Calculated properties

Task: estimate the r2SCAN result for hexagonal BaPtO₃(112̄0) surface in P6₃mc, hexagonal (O termination above BaPtO, from the bulk band edges).
Answer: conduction band minimum below the vacuum level 2.84 eV

Task: estimate the HSE06 result for monoclinic AgCdInS₃(010) surface in Cm, monoclinic (AgCdInS₃ termination above AgCdInS₃, from the bulk band edges).
Answer: conduction band minimum below the vacuum level 4.83 eV

Q: What does HSE06 give for the (001) surface of MgZnS2 in P-4m2 (ending in half a plane of Zn over S, from the bulk band edges)?
A: The conduction band minimum below the vacuum level is 2.97 eV.

Q: What does r²SCAN+rVV10 give for the (0001) surface of Bi4GeTe7 in P-3m1 (ending in Te over Bi, Te and Ge, from the bulk band edges)?
A: The conduction band minimum below the vacuum level is 4.29 eV.

Task: estimate the r2SCAN result for orthorhombic CaGa₂S₄(001) surface in Fddd, orthorhombic (a half-occupied layer of Ca termination above S, Ga₂S₂, S, Ca and S, from the bulk band edges).
Answer: conduction band minimum below the vacuum level 1.76 eV

Task: estimate the r2SCAN result for tetragonal Ce₂O₂Te(001) surface in I4/mmm, tetragonal (a half-occupied layer of Te termination above Ce, from the bulk band edges).
Answer: conduction band minimum below the vacuum level 4.44 eV

Q: What does HSE06 give for cubic Mg₆NiO₈(100) surface in Fm3̄m, cubic (Mg₂NiO₄ termination above O, from the bulk band edges)?
A: The conduction band minimum below the vacuum level is 3.78 eV.

Task: estimate the r²SCAN+rVV10 result for the (110) surface of PbSe2 in C2/m (ending in Se over Pb, from the bulk band edges).
Answer: conduction band minimum below the vacuum level 4.63 eV

Task: estimate the HSE06 result for tetragonal K₂CuCl₄·2H₂O(101) surface in P4₂/mnm, tetragonal (H termination above Cl, from the bulk band edges).
Answer: conduction band minimum below the vacuum level 3.21 eV

Task: estimate the HSE06 result for orthorhombic KMnO₄(210) surface in Pnma, orthorhombic (O termination above O and KMnO₂, from the bulk band edges).
Answer: conduction band minimum below the vacuum level 5.62 eV

Task: estimate the r2SCAN result for trigonal Hf₂(CN₂)N₂(0001) surface in P3̄m1, trigonal (N termination above Hf, from the bulk band edges).
Answer: conduction band minimum below the vacuum level 3.83 eV

Task: estimate the HSE06 result for the (110) surface of CuCo4GaS8 in F-43m (ending in 2 S over 2 Co, from the bulk band edges).
Answer: conduction band minimum below the vacuum level 4.91 eV

Task: estimate the HSE06 result for the (10-10) surface of K2IrF6 in P-3m1 (ending in KF over 2 F, from the bulk band edges).
Answer: conduction band minimum below the vacuum level 4.12 eV

Task: estimate the r2SCAN result for monoclinic CdZn₂S₃(010) surface in Cc, monoclinic (CdZnS termination above S, from the bulk band edges).
Answer: conduction band minimum below the vacuum level 4.05 eV

Task: estimate the HSE06 result for monoclinic LiNb₁₃O₃₃(001) surface in C2/m, monoclinic (a half-occupied layer of LiO₂ termination above Nb, from the bulk band edges).
Answer: conduction band minimum below the vacuum level 2.46 eV

Q: What does HSE06 give for triclinic C₁₂H₈Hg₂I₄N₆(111) surface in P1̄, triclinic (I (out of C₂N₂I) termination above I, Hg, 2 H, H, C₂N₂ (out of C₂N₂I) and CN, from the bulk band edges)?
A: The conduction band minimum below the vacuum level is 5.08 eV.